rutile TiO2 with 1 Ti replaced by Al and 1 O by Cl in a supercell of 8 formula units, most stable of the configurations tested, unstressed, monoclinic Cm, axes as in ideal rutile with a ≤ b by r2SCAN+rVV10 (remark: not checked against measurements) -> unit cell parameter a 4.662 Å, b-axis length 4.662 Å, lattice parameter c 2.969 Å, cell volume per formula unit 32.19 Å³, max(abs(α − 90°), abs(β − 90°), abs(γ − 90°)) 3.7 degrees
Mg-doped layered hexagonal ZnO (50% of cation sites, layers held flat), unstressed, disorder represented by a single Zn24Mg24O48 quasirandom cell by r2SCAN+rVV10 (remark: not checked against measurements) -> a lattice parameter 3.453 Å, lattice constant c 4.285 Å